Task: estimate the r2SCAN+SOC result for a (11-20)-oriented surface of rhombohedral BaRhCu2 [R-3m] (t_film = 6.4 Å).
Answer: DOS near EF (about ±0.2 eV) 0.648 states/eV per atom

Task: estimate the r2SCAN result for a (010)-oriented surface of monoclinic AuZn5 [P2_1/m] (t_film = 16.0 Å).
Answer: DOS near EF (about ±0.2 eV) 0.278 states/eV per atom

Task: estimate the HSE06 result for monoclinic Ir2Co [C2/m].
Answer: DOS near EF (about ±0.2 eV) 0.598 states/eV per atom, spin polarisation near the Fermi level -0.91 % and maximum site-projected spin moment 2.356 Bohr magnetons

Task: estimate the HSE06 result for the (100) surface of Mg5Sc3 [I4/mmm] (12.6 Å film).
Answer: DOS near EF (about ±0.2 eV) 0.572 states/eV per atom

Task: estimate the HSE06 result for a (10-10)-oriented surface of trigonal PtB [P-3m1] (t_film = 15.9 Å).
Answer: DOS near EF (about ±0.2 eV) 0.133 states/eV per atom

Task: estimate the PBEsol result for a (100)-oriented surface of tetragonal ScRhAu2 [I4/mmm] (t_film = 3.9 Å) (remark: doubtful).
Answer: DOS near EF (about ±0.2 eV) 0.479 states/eV per atom

Q: What does r2SCAN give for a (111)-oriented surface of cubic Ni6In2C [Fm-3m] (t_film = 8.6 Å)?
A: The DOS near EF (about ±0.2 eV) is 0.537 states/eV per atom.

Task: estimate the r2SCAN result for a thin film exposing the (100) face of Ti7Nb3 (~13 Å thick, indexed on the ordered crystal's axes, outermost Ti replaced by Zr).
Answer: DOS near EF (about ±0.2 eV) 1.436 states/eV per atom

Task: estimate the HSE06 result for a (111) film of Ag3ZnIn8 (about 11 Å thick) (remark: doubtful).
Answer: DOS near EF (about ±0.2 eV) 0.388 states/eV per atom

Q: What does r2SCAN give for a (110) film of Y5RuCu4 (about 7 Å thick, with Au for the outermost Cu)?
A: The DOS near EF (about ±0.2 eV) is 0.736 states/eV per atom.

Q: What does LDA give for a (100)-oriented surface of tetragonal NiAl2 [I4/mmm] (t_film = 8.0 Å)?
A: The DOS near EF (about ±0.2 eV) is 0.611 states/eV per atom.

Q: What does TM give for a thin film exposing the (001) face of Hf2CoNi6 (thickness: approx. 12 Å, indexing: ordered cell)?
A: The DOS near EF (about ±0.2 eV) is 1.010 states/eV per atom, the spin polarisation near the Fermi level is -25.96 % and the maximum site-projected spin moment is 0.916 Bohr magnetons.

Task: estimate the r2SCAN result for the (11-20) surface of Nb3WC4 [R-3m] (7.8 Å film).
Answer: DOS near EF (about ±0.2 eV) 0.472 states/eV per atom

Task: estimate the r2SCAN+D3(BJ)+SOC result for a (010)-oriented surface of monoclinic YSc2Hf3N6 [C2/m] (t_film = 14.4 Å).
Answer: DOS near EF (about ±0.2 eV) 0.325 states/eV per atom

Q: What does HSE06 give for a (001) film of Mn2Zn5 (about 10 Å thick ({11-23} on the underlying hexagonal axes), with Ni for the outermost Mn)?
A: The DOS near EF (about ±0.2 eV) is 0.324 states/eV per atom, the spin polarisation near the Fermi level is -10.92 % and the maximum site-projected spin moment is 4.030 Bohr magnetons.

Q: What does optB88-vdW give for the (110) surface of LaYNiCu [F-43m] (7.3 Å film)?
A: The DOS near EF (about ±0.2 eV) is 0.886 states/eV per atom.

Task: estimate the WC result for a (11-20)-oriented surface of trigonal BaLaPd2Sb2 [P-3m1] (t_film = 4.6 Å).
Answer: DOS near EF (about ±0.2 eV) 1.282 states/eV per atom

Q: What does PBEsol give for a thin film exposing the (10-10) face of LaRhGa (~12 Å thick, indexed on the ordered crystal's axes, outermost La replaced by Nd)?
A: The DOS near EF (about ±0.2 eV) is 1.098 states/eV per atom, the spin polarisation near the Fermi level is 38.43 % and the maximum site-projected spin moment is 3.309 Bohr magnetons.

Q: What does MS1 give for W2RuNi [I4/mmm]?
A: The DOS near EF (about ±0.2 eV) is 0.448 states/eV per atom and the Fermi-surface average of vF is 6.634 10⁵ m/s.

Task: estimate the optB86b-vdW result for a (100)-oriented surface of tetragonal Zr2Rh2Au [P4/mbm] (t_film = 11.0 Å) (remark: doubtful: the cells may differ in a second way, such as a distortion that only some of them made, so their differences needn't come from the stated change).
Answer: DOS near EF (about ±0.2 eV) 0.597 states/eV per atom

Task: estimate the rev-vdW-DF2 result for a thin film exposing the (110) face of MgYPt2 (thickness ≈ 7 Å) (remark: doubtful).
Answer: DOS near EF (about ±0.2 eV) 0.305 states/eV per atom

Q: What does PBEsol give for a (10-11)-oriented surface of Y2C electride [R-3m] (t_film = 9.1 Å)?
A: The DOS near EF (about ±0.2 eV) is 1.041 states/eV per atom.

Task: estimate the PBEsol result for a (010) film of TiSi (about 8 Å thick, with Nb for the outermost Ti).
Answer: DOS near EF (about ±0.2 eV) 0.806 states/eV per atom

Q: What does LDA give for a (001) film of Nb8Pd (about 14 Å thick ({110} on the underlying cubic axes), with Zr for the outermost Nb)?
A: The DOS near EF (about ±0.2 eV) is 1.376 states/eV per atom.